DFT results

With r²SCAN+rVV10, we obtain for a neutral Al atom on Ga's site in 2×2-reconstructed GaN(0001) surface with N adatoms and H coverage (slab model with a 1.05 nm² lateral cell) a mean length of the Al atom's bonds to the host (in the top atomic layer (a covered site)) of 1.87 Å, a mean length of the Al atom's bonds to the host (in the top atomic layer (a site that bears an adatom)) of 1.94 Å, a mean length of the Al atom's bonds to the host (in the third atomic layer) of 1.89 Å and a mean length of the Al atom's bonds to the host (in the fifth atomic layer) of 1.89 Å. With r²SCAN+rVV10, we obtain for a neutral Al atom on Si's site in adsorbate-free Si(001)-(2×1) (slab model with a 2.36 nm² lateral cell) (remark: includes a rearrangement of the surface) a mean length of the Al atom's bonds to the host (in the third atomic layer (under a dimer row)) of 2.65 Å and a mean length of the Al atom's bonds to the host (in the fourth atomic layer (under a dimer row)) of 2.49 Å.